Simulation summary

isolated Hf⁰–W⁰ atom pair, lowest unrestricted SCF solution located
functional: scalar-relativistic PBE0
remark: unlike r2SCAN's
number of spin-up minus spin-down electrons with the atoms 0.45 Å apart: 4

isolated Be⁰–Sr⁰ atom pair, lowest unrestricted SCF solution located
functional: scalar-relativistic r2SCAN
number of spin-up minus spin-down electrons with the atoms 0.8 Å apart: 2
number of spin-up minus spin-down electrons with the atoms 0.9 Å apart: 2
number of spin-up minus spin-down electrons with the atoms 1 Å apart: 2
number of spin-up minus spin-down electrons with the atoms 1.1 Å apart: 2
number of spin-up minus spin-down electrons with the atoms 1.2 Å apart: 2
number of spin-up minus spin-down electrons with the atoms 1.3 Å apart: 2

isolated F⁰–La⁰ atom pair, lowest unrestricted SCF solution located
functional: scalar-relativistic ωB97M-V
remark: unlike r2SCAN's
number of spin-up minus spin-down electrons with the atoms 0.7 Å apart: 0.00
number of spin-up minus spin-down electrons with the atoms 1 Å apart: 0.00
number of spin-up minus spin-down electrons with the atoms 1.1 Å apart: 0.00

isolated I⁰–Hg⁰ atom pair, lowest unrestricted SCF solution located
functional: scalar-relativistic r2SCAN
number of spin-up minus spin-down electrons with the atoms 0.4 Å apart: 3
number of spin-up minus spin-down electrons with the atoms 0.45 Å apart: 3
number of spin-up minus spin-down electrons with the atoms 0.5 Å apart: 3
number of spin-up minus spin-down electrons with the atoms 0.6 Å apart: 3
number of spin-up minus spin-down electrons with the atoms 0.7 Å apart: 3
number of spin-up minus spin-down electrons with the atoms 0.8 Å apart: 3

isolated Sb⁰–Bi⁰ atom pair, lowest unrestricted SCF solution located
functional: scalar-relativistic Hartree-Fock
remark: unlike r2SCAN's
number of spin-up minus spin-down electrons with the atoms 0.7 Å apart: 4
number of spin-up minus spin-down electrons with the atoms 0.9 Å apart: 2

an isolated pair of neutral Ca and Pd atoms, lowest electronic state found, spin-unrestricted
functional: scalar-relativistic r2SCAN
number of spin-up minus spin-down electrons with the atoms 0.8 Å apart: 0.00
number of spin-up minus spin-down electrons with the atoms 0.9 Å apart: 0.00
number of spin-up minus spin-down electrons with the atoms 1 Å apart: 0.00
number of spin-up minus spin-down electrons with the atoms 1.1 Å apart: 0.00
number of spin-up minus spin-down electrons with the atoms 1.2 Å apart: 0.00
number of spin-up minus spin-down electrons with the atoms 1.3 Å apart: 0.00

isolated He⁰–Y⁰ atom pair, lowest unrestricted SCF solution located
functional: scalar-relativistic CCSD(T)
remark: unlike r2SCAN's
number of spin-up minus spin-down electrons with the atoms 0.9 Å apart: 1

isolated He⁰–Fe⁰ atom pair, lowest unrestricted SCF solution located
functional: scalar-relativistic Hartree-Fock
remark: unlike r2SCAN's
number of spin-up minus spin-down electrons with the atoms 0.7 Å apart: 2
number of spin-up minus spin-down electrons with the atoms 1.1 Å apart: 4
number of spin-up minus spin-down electrons with the atoms 1.2 Å apart: 4

isolated Li⁰–Pb⁰ atom pair, lowest unrestricted SCF solution located
functional: scalar-relativistic r2SCAN
number of spin-up minus spin-down electrons with the atoms 0.9 Å apart: 1
number of spin-up minus spin-down electrons with the atoms 1 Å apart: 1
number of spin-up minus spin-down electrons with the atoms 1.1 Å apart: 1
number of spin-up minus spin-down electrons with the atoms 1.2 Å apart: 1
number of spin-up minus spin-down electrons with the atoms 1.3 Å apart: 1
number of spin-up minus spin-down electrons with the atoms 1.4 Å apart: 1

isolated N⁰–Ge⁰ atom pair, lowest unrestricted SCF solution located
functional: scalar-relativistic r2SCAN
number of spin-up minus spin-down electrons with the atoms 0.9 Å apart: 1
number of spin-up minus spin-down electrons with the atoms 1 Å apart: 1
number of spin-up minus spin-down electrons with the atoms 1.1 Å apart: 1
number of spin-up minus spin-down electrons with the atoms 1.2 Å apart: 1
number of spin-up minus spin-down electrons with the atoms 1.3 Å apart: 1
number of spin-up minus spin-down electrons with the atoms 1.4 Å apart: 1

isolated Si⁰–Pt⁰ atom pair, lowest unrestricted SCF solution located
functional: scalar-relativistic r2SCAN
number of spin-up minus spin-down electrons with the atoms 0.25 Å apart: 2
number of spin-up minus spin-down electrons with the atoms 0.3 Å apart: 2
number of spin-up minus spin-down electrons with the atoms 0.35 Å apart: 2
number of spin-up minus spin-down electrons with the atoms 0.4 Å apart: 2
number of spin-up minus spin-down electrons with the atoms 0.45 Å apart: 2
number of spin-up minus spin-down electrons with the atoms 0.5 Å apart: 2

isolated Zn⁰–Ru⁰ atom pair, lowest unrestricted SCF solution located
functional: scalar-relativistic r2SCAN
number of spin-up minus spin-down electrons with the atoms 0.7 Å apart: 0.00
number of spin-up minus spin-down electrons with the atoms 0.8 Å apart: 0.00
number of spin-up minus spin-down electrons with the atoms 0.9 Å apart: 0.00
number of spin-up minus spin-down electrons with the atoms 1 Å apart: 0.00
number of spin-up minus spin-down electrons with the atoms 1.1 Å apart: 0.00
number of spin-up minus spin-down electrons with the atoms 1.2 Å apart: 0.00

isolated Ni⁰–In⁰ atom pair, lowest unrestricted SCF solution located
functional: scalar-relativistic r2SCAN
number of spin-up minus spin-down electrons with the atoms 0.3 Å apart: 1
number of spin-up minus spin-down electrons with the atoms 0.35 Å apart: 3
number of spin-up minus spin-down electrons with the atoms 0.4 Å apart: 1
number of spin-up minus spin-down electrons with the atoms 0.45 Å apart: 3
number of spin-up minus spin-down electrons with the atoms 0.5 Å apart: 3
number of spin-up minus spin-down electrons with the atoms 0.6 Å apart: 1

isolated Ne⁰–Na⁰ atom pair, lowest unrestricted SCF solution located
functional: scalar-relativistic r2SCAN
number of spin-up minus spin-down electrons with the atoms 1.4 Å apart: 1
number of spin-up minus spin-down electrons with the atoms 1.5 Å apart: 1
number of spin-up minus spin-down electrons with the atoms 1.6 Å apart: 1
number of spin-up minus spin-down electrons with the atoms 1.8 Å apart: 1
number of spin-up minus spin-down electrons with the atoms 2 Å apart: 1
number of spin-up minus spin-down electrons with the atoms 2.2 Å apart: 1

isolated Ru⁰–Pb⁰ atom pair, lowest unrestricted SCF solution located
functional: scalar-relativistic MP2
remark: less sure, as one determinant describes the pair poorly; unlike r2SCAN's
number of spin-up minus spin-down electrons with the atoms 2.2 Å apart: 0.00

isolated Se⁰–Tl⁰ atom pair, lowest unrestricted SCF solution located
functional: scalar-relativistic ωB97M-V
remark: unlike r2SCAN's
number of spin-up minus spin-down electrons with the atoms 0.4 Å apart: 3
number of spin-up minus spin-down electrons with the atoms 0.45 Å apart: 1